Calculated properties

At the HSE06 level, a (110)-oriented film of Pd2AuZn (~9 Å thick, outermost Au replaced by Mg) shows a density of states within about 0.2 eV of the Fermi level of 0.293 states/eV per atom. At the r2SCAN level, the Cr3CN(110) surface (Cmcm) (film 5.3 angstroms in thickness) shows a density of states within about 0.2 eV of the Fermi level of 0.840 states/eV per atom. At the r2SCAN level, Sr2O5I (C2) (remark: doubtful) shows a formation energy of -1.9 eV per atom. At the vdW-DF-C09 level, the Sc4TiO4Se4(100) surface (C2/m) (film 19.7 angstroms in thickness) (remark: doubtful: it includes the strain energy of another functional's geometry) shows a surface energy of 1.1 J/m². At the HSE12 level, the (001) surface of VOF (P41212) (9.1 Å film) shows a theoretical band gap of 3.0 eV. At the BEEF-vdW level, the CdF2(110) surface (P4_2/mnm) (film 18.1 angstroms in thickness) shows an electron affinity of 5.6 eV. Experiment gives CdF2 (fluorite, Fm-3m) an electron affinity of 4 eV (single crystal, photoemission yield). At the HSE06 level, IrAgPtNiAl4 (Amm2) shows a density of states within about 0.4 eV of the Fermi level of 0.245 states/eV per atom. At the HSE06 level, the point defect Cu(Mg) (site 1 of 5) in Mg15Y (P-6m2) (substituted fraction x = 1/45) shows a substitution energy of 0.3 eV. At the PBEsol+DMFT level, the NiS2(100) surface (Pnnm) (film 4.5 angstroms in thickness) shows a largest lasting moment of a d shell in the paramagnet of 0.331 μB, a largest instantaneous moment of a d shell of 1.063 μB and a mass enhancement of the quasiparticles of 1.711. At the MVS level, 2H-NbSe2 shows a density of states within about 0.4 eV of the Fermi level of 0.696 states/eV per atom. According to SevenNet-0 (machine-learned potential), the neutral point defect V(Se) (site 2 of 2) in La5AlSe8 (I-4) (28-atom host supercell, chemical potentials taken from the elemental phases) has a formation energy of 3.2 eV. According to HSE06, rock-salt SrPo has a longitudinal speed of sound in a polycrystal of 3.063 km/s, a transverse speed of sound in a polycrystal of 1.759 km/s and an elastic Debye temperature of 169.9 K. According to SevenNet-l3i5 (machine-learned potential), LaZn3Al (I4mm) (remark: without LO-TO splitting) has a highest zone-center phonon of 263 cm⁻¹. According to optPBE-vdW, the Pb4SSe2Te(11-20) surface (R3m) (film 10.8 angstroms in thickness) has an ionization energy of 4.8 eV. At the r2SCAN level, Hf2Zr2Nb3N7 (C2/m) shows a shortest distance between two atoms of 2.166 Å. According to LDA, SeS (P1) has a theoretical widest gap near the Fermi level of 0.997 eV and a theoretical gap between filled and empty levels of 0.997 eV. According to PBEsol, a neutral O interstitial in Y3ZnAl2 (P4/mmm) (24-atom cell) has a density of states within about 0.4 eV of the Fermi level of 0.522 states/eV per atom. At the DD-PBE0 level, the neutral point defect Li(Cd) (site 3 of 3) in RbLiCd3O4 (Cm) (27-site supercell) shows a theoretical widest gap near the Fermi level of 1.402 eV, a theoretical gap between filled and empty levels of 1.344 eV, a net spin moment of the cell of 1 μB and a largest spin moment on one atom of 0.613 μB. According to PBEsol, the point defect Au(Pd) (site 4 of 4) in LaPd8In2 (P-1) (substituted fraction x = 1/24) has a lattice constant a of 4.150 Å, a lattice constant b of 6.512 Å, a lattice constant c of 7.488 Å, a mean distance from the doped site to its 12 nearest neighbours of 2.901 Å and a change in volume per atom of 0.527 %. At the optB86b-vdW level, Cd5HgS2Se4 (P3) (remark: doubtful: it includes the strain energy of another functional's geometry) shows a formation energy of -0.5 eV per atom. At the HISS level, the Ta6Ni7(10-11) surface (R-3m) (film 12.3 angstroms in thickness) (remark: doubtful: it includes the strain energy of another functional's geometry) shows a surface energy of 3.0 J/m². At the HSE12s level, the KCdBiCl6(11-20) surface (P312) (film 6.9 angstroms in thickness) shows an ionization energy of 8.3 eV. At the HSE06 level, the neutral point defect Pt(Zr) in ZrPt6Cu (P4/mmm) (32-atom host supercell, chemical potentials taken from the elemental phases) (remark: doubtful: it includes the strain energy of another functional's geometry) shows a formation energy of 5.3 eV. At the r2SCAN+rVV10 level, the Ni5Ge(100) surface (C2/m) (film 11.0 angstroms in thickness) shows a density of states within about 0.2 eV of the Fermi level of 0.897 states/eV per atom, a spin polarisation near the Fermi level of -57.04 % and a largest spin moment on one atom of 0.605 μB.